crystal	system	theory	remark	result
a-SiO2 with 4.1 OH/nm²	reaction O-H* + (O)2HfCl2* → (O)3HfCl* + HCl (later ligand exchange; following O-H* + HfCl4 → O-HfCl3* + HCl and then O-H* + O-HfCl3* → (O)2HfCl2* + HCl; the grafted Hf is bonded to two O and one OH of the surface), surface supercell of 1.45 nm²	RPBE//r2SCAN+rVV10	r2SCAN+rVV10 missed its lab check on barriers; one patch of a glass that a learned potential made	barrier height 0.87 eV; reverse barrier height with respect to the products in their adsorbed state 0.22 eV; Ea,overall incl. desorption (largest energy increase from any state to a later one) 0.87 eV
slab of Si(111) whose top-layer atoms are each capped with one H	etch step (*Si)SiHCl2 + H2O(g) → *SiH + SiHCl2(OH)(g) (H2O breaking the last Si-Si back bond), in-plane cell area of 1.15 nm²	HSE06-D3(BJ)//r2SCAN+rVV10 with a ωB97M-V cluster correction	r2SCAN+rVV10 missed its lab check on barriers	activation barrier relative to the adsorbed reactants 1.59 eV; E(TS) − E(separated reactants) 1.41 eV; energy barrier for the back reaction from the adsorbed product complex 2.34 eV; effective activation energy Ea,eff (largest rise from any state to any subsequent state, desorption included) 1.59 eV